Computed values

SnRh₅Sc₂ (Pbam)
functional: DFT (r2SCAN)
transport spin polarization (negative if minority spins dominate): 0.00 %
minimum plasma frequency over all directions: 2.72 eV
highest Drude plasma frequency along any direction: 3.10 eV
ρ0λ: 16.8 10⁻¹⁶ Ω m²
ρλ figure of merit along the optimum axis: 14.9 10⁻¹⁶ Ω m²
product of bulk resistivity and mean free path along the least favourable axis: 20.4 10⁻¹⁶ Ω m²

Al₂Cu₄Y (I4/mmm)
functional: DFT (r2SCAN)
transport spin polarization (negative if minority spins dominate): 0.00 %
minimum plasma frequency over all directions: 4.53 eV
highest Drude plasma frequency along any direction: 5.02 eV
ρ0λ: 13.6 10⁻¹⁶ Ω m²
ρλ figure of merit along the optimum axis: 13.0 10⁻¹⁶ Ω m²
product of bulk resistivity and mean free path along the least favourable axis: 14.8 10⁻¹⁶ Ω m²

Cu₂Pt₃Ti (Cmmm)
functional: DFT (r2SCAN)
transport spin polarization (negative if minority spins dominate): 0.00 %
minimum plasma frequency over all directions: 4.02 eV
highest Drude plasma frequency along any direction: 4.76 eV
ρ0λ: 13.9 10⁻¹⁶ Ω m²
ρλ figure of merit along the optimum axis: 12.6 10⁻¹⁶ Ω m²
product of bulk resistivity and mean free path along the least favourable axis: 17.0 10⁻¹⁶ Ω m²

InNi₄Zr (F4̄3m)
functional: DFT (r2SCAN)
transport spin polarization (negative if minority spins dominate): 13 %
minimum plasma frequency over all directions: 3.13 eV
highest Drude plasma frequency along any direction: 3.13 eV
ρ0λ: 13.9 10⁻¹⁶ Ω m²
ρλ figure of merit along the optimum axis: 13.9 10⁻¹⁶ Ω m²
product of bulk resistivity and mean free path along the least favourable axis: 13.9 10⁻¹⁶ Ω m²

Co₇Fe₉ (Pm3̄m)
functional: DFT (r2SCAN)
transport spin polarization (negative if minority spins dominate): 89 %
minimum plasma frequency over all directions: 6.38 eV
highest Drude plasma frequency along any direction: 6.38 eV
ρ0λ: 12.7 10⁻¹⁶ Ω m²
ρλ figure of merit along the optimum axis: 12.7 10⁻¹⁶ Ω m²
product of bulk resistivity and mean free path along the least favourable axis: 12.7 10⁻¹⁶ Ω m²

Al₅FeMn₄ (P4/mmm)
functional: DFT (r2SCAN)
transport spin polarization (negative if minority spins dominate): 0.00 %
minimum plasma frequency over all directions: 2.96 eV
highest Drude plasma frequency along any direction: 3.26 eV
ρ0λ: 18.9 10⁻¹⁶ Ω m²
ρλ figure of merit along the optimum axis: 18.3 10⁻¹⁶ Ω m²
product of bulk resistivity and mean free path along the least favourable axis: 20.2 10⁻¹⁶ Ω m²

Rh₅Ti₃ (Pbam)
functional: DFT (r2SCAN)
transport spin polarization (negative if minority spins dominate): 0.00 %
minimum plasma frequency over all directions: 2.91 eV
highest Drude plasma frequency along any direction: 3.26 eV
ρ0λ: 19.0 10⁻¹⁶ Ω m²
ρλ figure of merit along the optimum axis: 16.5 10⁻¹⁶ Ω m²
product of bulk resistivity and mean free path along the least favourable axis: 22.5 10⁻¹⁶ Ω m²

FeCo4Al (C2/m)
functional: DFT (r2SCAN)
transport spin polarization (negative if minority spins dominate): 76 %
minimum plasma frequency over all directions: 5.40 eV
highest Drude plasma frequency along any direction: 6.05 eV
ρ0λ: 9.7 10⁻¹⁶ Ω m²
ρλ figure of merit along the optimum axis: 8.3 10⁻¹⁶ Ω m²
product of bulk resistivity and mean free path along the least favourable axis: 13.2 10⁻¹⁶ Ω m²

AlCo₂Si₂ (P3̄m1)
functional: DFT (r2SCAN)
transport spin polarization (negative if minority spins dominate): 0.00 %
minimum plasma frequency over all directions: 3.73 eV
highest Drude plasma frequency along any direction: 4.84 eV
ρ0λ: 14.2 10⁻¹⁶ Ω m²
ρλ figure of merit along the optimum axis: 12.0 10⁻¹⁶ Ω m²
product of bulk resistivity and mean free path along the least favourable axis: 22.0 10⁻¹⁶ Ω m²

Rh₆VTi₅ (Immm)
functional: DFT (r2SCAN)
transport spin polarization (negative if minority spins dominate): 0.00 %
minimum plasma frequency over all directions: 2.38 eV
highest Drude plasma frequency along any direction: 3.20 eV
ρ0λ: 19.4 10⁻¹⁶ Ω m²
ρλ figure of merit along the optimum axis: 13.2 10⁻¹⁶ Ω m²
product of bulk resistivity and mean free path along the least favourable axis: 28.6 10⁻¹⁶ Ω m²

Fe3Co4Si (I4/mmm)
functional: DFT (r2SCAN)
transport spin polarization (negative if minority spins dominate): 89 %
minimum plasma frequency over all directions: 5.55 eV
highest Drude plasma frequency along any direction: 5.76 eV
ρ0λ: 13.5 10⁻¹⁶ Ω m²
ρλ figure of merit along the optimum axis: 12.6 10⁻¹⁶ Ω m²
product of bulk resistivity and mean free path along the least favourable axis: 15.7 10⁻¹⁶ Ω m²

L12 SnNi₃
functional: DFT (r2SCAN)
transport spin polarization (negative if minority spins dominate): 0.00 %
minimum plasma frequency over all directions: 1.74 eV
highest Drude plasma frequency along any direction: 1.74 eV
ρ0λ: 30.3 10⁻¹⁶ Ω m²
ρλ figure of merit along the optimum axis: 30.3 10⁻¹⁶ Ω m²
product of bulk resistivity and mean free path along the least favourable axis: 30.3 10⁻¹⁶ Ω m²

W₃Nb₂Ta₄ (I4/mmm)
functional: DFT (r2SCAN)
transport spin polarization (negative if minority spins dominate): 0.00 %
minimum plasma frequency over all directions: 5.83 eV
highest Drude plasma frequency along any direction: 7.72 eV
ρ0λ: 6.1 10⁻¹⁶ Ω m²
ρλ figure of merit along the optimum axis: 5.1 10⁻¹⁶ Ω m²
product of bulk resistivity and mean free path along the least favourable axis: 9.9 10⁻¹⁶ Ω m²

Al₄FeTh (Pmma)
functional: DFT (r2SCAN)
transport spin polarization (negative if minority spins dominate): 0.00 %
minimum plasma frequency over all directions: 1.44 eV
highest Drude plasma frequency along any direction: 2.06 eV
ρ0λ: 52.2 10⁻¹⁶ Ω m²
ρλ figure of merit along the optimum axis: 43.5 10⁻¹⁶ Ω m²
product of bulk resistivity and mean free path along the least favourable axis: 69.7 10⁻¹⁶ Ω m²

Ir₃ReLu₂ (P6₃/mmc)
functional: DFT (r2SCAN)
transport spin polarization (negative if minority spins dominate): 0.00 %
minimum plasma frequency over all directions: 2.69 eV
highest Drude plasma frequency along any direction: 6.16 eV
ρ0λ: 10.5 10⁻¹⁶ Ω m²
ρλ figure of merit along the optimum axis: 5.1 10⁻¹⁶ Ω m²
product of bulk resistivity and mean free path along the least favourable axis: 22.3 10⁻¹⁶ Ω m²

LaIr3Ge2 (P6/mmm)
functional: DFT (r2SCAN)
transport spin polarization (negative if minority spins dominate): 0.00 %
minimum plasma frequency over all directions: 2.92 eV
highest Drude plasma frequency along any direction: 7.47 eV
ρ0λ: 17.6 10⁻¹⁶ Ω m²
ρλ figure of merit along the optimum axis: 8.4 10⁻¹⁶ Ω m²
product of bulk resistivity and mean free path along the least favourable axis: 38.8 10⁻¹⁶ Ω m²